Simulation summary

NiCr5Se8 (space group P2/m, #10) was studied in PBEsol (remark: doubtful), where its density of states within about 0.4 eV of the Fermi level equals 0.449 states/eV per atom, its spin polarisation near the Fermi level equals 52.80 % and its largest spin moment on one atom equals 3.001 μB.

Ti3VB4 (space group Cm) (+0.75% uniaxial strain along [100]) was studied in r2SCAN, where its lattice constant a equals 6.480 Å, its lattice constant b equals 6.035 Å, its lattice constant c equals 4.484 Å, its density equals 4.830 g/cm³, its mean distance to the nearest neighbour equals 2.061 Å and its shortest distance from V to its first shell of neighbours equals 2.313 Å.

Ta3Nb2Pt (space group Cmmm) was studied in PBEsol, where its density of states within about 0.2 eV of the Fermi level equals 0.756 states/eV per atom.

Within r2SCAN, Ca2ScAgS4 (space group P2/m) (+2.4% uniaxial strain along [100]) is found to have a calculated smallest direct gap of 1.219 eV.

Zn3PbSSe3 (space group Pmm2, #25) (+1.5% uniaxial strain parallel to [010]) was studied in r2SCAN, where its volume equals 25.2 Å³/atom.

Ag14RhCo (space group Cmmm, #65) was studied in PBEsol, where its volume equals 16.1 Å³/atom.

C12H4Cl4S4 (space group P21/c, #14) (under an applied pressure of 2 GPa) was studied in DD-RSH-CAM, where its calculated band gap equals 4.24 eV.

Within r²SCAN+rVV10, C4H10Br2CuN10 (space group P-1, #2) (under an applied pressure of 4 GPa) is found to have a net moment of 0.04 μB/atom.